Computed values

Rb<sub>3</sub>PbMn<sub>2</sub>F<sub>9</sub> [P4/mmm, No. 123] by r2SCAN meta-GGA => maximum local spin moment 4.620 Bohr magnetons
LiV<sub>2</sub>Bi<sub>3</sub>O<sub>8</sub> [Cm, No. 8] by PBE+U => maximum local spin moment 2.650 Bohr magnetons
Bi<sub>2</sub>FeAlO<sub>6</sub> [R3, No. 146], +2.4% uniaxial strain along [1-100], other dimensions held by HSE06 hybrid DFT (remark: not the ground state) => maximum local spin moment 4.195 Bohr magnetons
NbTi3O8 [C2/m], +1.2% uniaxial strain along [100] by revPBE (remark: doubtful: the run may have ended in a false, metastable or unconverged electronic or spin state) => maximum local spin moment 0.010 Bohr magnetons